Simulation summary

the gas-phase dissociative ionization e⁻ + SnCl4(NCMe) → SnCl3(NCMe) + Cl⁺ + 2 e⁻, NCMe: acetonitrile / B2GP-PLYP-D3(BJ)//ωB97X-D3(BJ) (remark: not checked against measurements) / minimum energy thermochemically required for the reaction at 0 K 16.29 eV
the gas-phase dissociative electron attachment e⁻ + SiCpF → SiF + Cp⁻ / PBE0-D3(BJ)//ωB97X-D3(BJ) (remark: not checked against measurements) / minimum energy thermochemically required for the reaction at 0 K 1.57 eV
dissociative electron attachment to gas-phase Ga(CF₃)₃ producing Ga(CF₃)₂⁻ and CF₃ / B2GP-PLYP-D3(BJ)//ωB97X-D3(BJ) (remark: not checked against measurements) / minimum energy thermochemically required for the reaction at 0 K 0.11 eV
the gas-phase ion-pair formation e⁻ + MgH(OMe) → Mg(OMe)⁺ + H⁻ + e⁻ / CCSD(T)//ωB97X-D3(BJ) (remark: not checked against measurements) / minimum energy thermochemically required for the reaction at 0 K 9.57 eV
gas-phase dissociative ionization e⁻ + Ir(C5Me5)(cod) → Ir(C5Me5)⁺ + cod + 2 e⁻, cod: 1,5-cyclooctadiene / B2GP-PLYP-D3(BJ)//ωB97X-D3(BJ) (remark: not checked against measurements) / minimum energy thermochemically required for the reaction at 0 K 11.19 eV
the gas-phase ion-pair formation e⁻ + Ru(C6H6)(cod) → Ru(C6H6)⁻ + cod⁺ + e⁻, cod: 1,5-cyclooctadiene / ωB97M-V//ωB97X-D3(BJ) (remark: not checked against measurements) / minimum energy thermochemically required for the reaction at 0 K 11.76 eV
CF₂Cl⁺ + I + 2e⁻ channel in electron ionization of gaseous CF₂ClI / B2GP-PLYP-D3(BJ)//ωB97X-D3(BJ) (remark: this method's mean absolute error is over its lab check's limit) / minimum energy thermochemically required for the reaction at 0 K 10.50 eV
gas-phase dissociative electron attachment e⁻ + BMe2(OAc) → BMe(OAc) + CH3⁻ / CCSD(T)//ωB97X-D3(BJ) (remark: not checked against measurements) / minimum energy thermochemically required for the reaction at 0 K 3.45 eV
gas-phase dissociative electron attachment e⁻ + Hf(MeCp)2Me(OMe) → Hf(MeCp)Me(OMe)⁻ + MeCp / ωB97M-V//ωB97X-D3(BJ) (remark: not checked against measurements) / minimum energy thermochemically required for the reaction at 0 K 4.03 eV
AlCl(NH₂)⁺ + Cl + 2e⁻ channel in electron ionization of gaseous AlCl₂(NH₂) / r2SCAN-D4//ωB97X-D3(BJ) (remark: not checked against measurements) / minimum energy thermochemically required for the reaction at 0 K 12.43 eV
dissociative electron ionization of gaseous Mo(allyl) to the allyl cation, a neutral molybdenum atom and 2 electrons / PBE0-D3(BJ)//ωB97X-D3(BJ) (remark: not checked against measurements) / minimum energy thermochemically required for the reaction at 0 K 9.91 eV
the gas-phase dissociative ionization e⁻ + IrH2Cl2 → IrH2Cl + Cl⁺ + 2 e⁻ / B2GP-PLYP-D3(BJ)//ωB97X-D3(BJ) (remark: not checked against measurements) / minimum energy thermochemically required for the reaction at 0 K 16.29 eV